DFT results

* NiS6F2 in C2/m: r2SCAN+rVV10 maximum phonon wavenumber 647 1/cm, highest LO phonon frequency at Γ 647 1/cm, DOS-weighted average phonon frequency ωav 260 1/cm, θD (from mean phonon frequency) 499 K, largest frequency gap in the phonon band structure 79 1/cm, zero-point vibrational energy 48.4 meV per atom
* LaAgO3 in Pbcm, at 600 K: r²SCAN κ_lat 3.7 W/(m·K), isotope-pure lattice thermal conductivity (LTC) 3.7 W/(m·K), lattice thermal conductivity κL for 100 nm grains 2.6 W/(m·K), phonon thermal diffusivity Dph 1.4 mm²/s, constant-volume heat capacity 2.61 MJ/(m³ K), anharmonic linewidth/frequency (heat-capacity-weighted, %) 4.0
* CaNb2O3(PO4)2 in C2/c, CB electrons: r2SCAN+SOC peak τ-scaled power factor σS²/τ at 300 K 15 ×10¹⁰ W/(m K² s), peak τ-scaled power factor σS²/τ at 600 K 24 ×10¹⁰ W/(m K² s), peak τ-scaled power factor σS²/τ at 900 K 29 ×10¹⁰ W/(m K² s)
* AgZn2GaSe4 in Pm: HSE06+SOC undoped Seebeck coefficient at 300 K in the density-of-states scattering model -892 uV/K, undoped Seebeck coefficient at 600 K in the density-of-states scattering model -466 uV/K, undoped Seebeck coefficient at 900 K in the density-of-states scattering model -316 uV/K
* Sr2GaNbO6 in I4/m: r²SCAN formation energy from the elements -2.98 eV/atom
* MnB4 in Pnnm, 600 K: r²SCAN (remark: metallic, and in good metals electrons carry most of the heat; by PBEsol, their part is 20 W/(m K) at 300 K; the lattice part leaves out scattering by electrons, so may be too high) lattice thermal conductivity κL in the a direction 23 W/(m·K), lattice thermal conductivity κl in the b direction 32 W/(m·K), κL along c 26 W/(m·K)
* CaAlH5 in P21/c, p-type carriers: HSE06+SOC peak τ-scaled power factor σS²/τ at 300 K 6.3 ×10¹⁰ W/(m K² s), peak τ-scaled power factor σS²/τ at 600 K 17 ×10¹⁰ W/(m K² s), peak τ-scaled power factor σS²/τ at 900 K 25 ×10¹⁰ W/(m K² s)
* CuGa2AsTe2 in I-4m2: r2SCAN+rVV10 temperature derivative of thermal pressure in the a direction at 300 K 1.4 MPa/K, b-axis thermal pressure coefficient at 300 K 1.4 MPa/K, c-axis thermal pressure coefficient at 300 K 1.6 MPa/K